Computed values

* amorphous HfO$_2$ film on amorphous SiO$_2$, O atom (bonded to 1 Si at 1.64 Å and 2 Hf at 2.26 to 2.33 Å; 2.6 Å from the defect's centre; 1.0 Å into the amorphous HfO2 from the interface) at interstitial H (charge -1; 1.5 Å into the amorphous SiO2 from the interface) in a stack: PBEsol ΔSCF on HSE06 geometries (remark: atoms' shifts narrowly missed their lab check; one small model of the interface) ΔE$_B$(O 1s) relative to the same atom in the defect-free system -0.02 eV, initial-state contribution to the O 1s core-level shift relative to the same atom without the defect 0.18 eV, contribution of final-state screening to the oxygen 1s XPS shift compared with the same atom without the defect -0.20 eV
* amorphous In-Ga-Zn oxide (In:Ga:Zn = 1:4:1), Ga atom (bonded to 6 O at 1.91 to 2.26 Å), defect-free, quenched sample 4: LAK on r²SCAN geometries (remark: such values missed their lab check; a learned potential made the glass) ⁷¹Ga quadrupolar coupling constant C_Q 16.7 MHz
* bare Mo(110) slab, F atom (in C4F4; bonded to C, and to Mo of the surface; one of 2 alike) of reacted hexafluorobutadiene (split into C4F4 (on Mo) and 2 × F (on Mo)), 0.89 nm⁻² coverage: r²SCAN ΔSCF on r²SCAN+rVV10 geometries (remark: not checked against measurements; other products may be lower) ΔE$_B$(F 1s) + Φ(adsorbate-free surface), relative to gaseous C$_4$F$_6$ F bonded to C at 1.31 Å -4.90 eV, initial-state part of the F 1s shift (relative to F bonded to C in gaseous C4F6, F-C 1.31 Å, after adding the adsorbate-free surface's work function) -1.23 eV, final-state (screening) part of the F 1s shift (relative to F bonded to C in gaseous C4F6, F-C 1.31 Å, after adding the adsorbate-free surface's work function) -3.67 eV
* H$_2$* → 2H* step on Ru(0001) precovered with N,N'-dimethylacetamidinate (Me-amd) at 3.1 per nm², 1.59 nm² cell, Me-amd: N,N'-dimethylacetamidinate: optB88-vdW//rev-vdW-DF2 (remark: not checked against measurements; an adsorbed state may be short-lived) reaction energy relative to isolated adsorbed species, without coadsorbate interactions -0.79 eV
* fluorinated rutile GeO2(110), with 5.6 terminal F and 5.6 bridging F per nm², after adsorbing 1.9 HF per nm², removal of one surface atom as GeF4(g), 1.07 nm² cell: RPBE//r²SCAN+rVV10 (remark: not checked against measurements; an upper bound; sensitive to the slab's thickness) energy required for removal at the least strongly held site found, any ligands being taken from the surface -0.11 eV
* HfO$_2$ in #29, cleavage fracture on (100) planes, polar orthorhombic structure, axes b < c < a: DFT (r2SCAN) (remark: this method missed its lab check; may depend on the slab's thickness; leaves out plastic flow and lattice trapping) Griffith fracture toughness K_Ic (min. over crack front orientations) 1.05 MPa m^0.5, mode I critical stress intensity factor from the Griffith criterion, maximized over crack-front directions 1.11 MPa m^0.5
* an O vacancy with added H near the interface of amorphous La2O3 on amorphous SiO2, 6.0 Å into the amorphous SiO2 from interface 1: DFT (r2SCAN) (remark: one site in one model; not checked against measurements) E$_{bind}$ (> 0 if bound) relative to interstitial H 3.5 Å into amorphous SiO$_2$, E$_F$ at mid-gap (a-La$_2$O$_3$) -0.54 eV
* diamond cubic Si in #227, lithium interstitial complexed with gold on a lattice site ($\mathrm{Li_{i}}$–$\mathrm{Au_{Si}}$), charge 0, spin 1, about C3v symmetry, nucleus: Au with 4 Si at 2.36 to 2.45 Å and 1 Li at 2.48 Å, part of the defect and with the most spin: hybrid DFT (HSE06) (remark: transition-metal guests' couplings missed their lab check; the ground state is unsure; the orbital term is left out, and may be large) A(¹⁹⁷Au) principal value (smallest in magnitude) -24.1 MHz, intermediate-magnitude principal value of the ¹⁹⁷Au hyperfine tensor -24.1 MHz, A(¹⁹⁷Au) principal value (largest in magnitude) -49.5 MHz, ¹⁹⁷Au isotropic hyperfine coupling from core spin polarization -7.05 MHz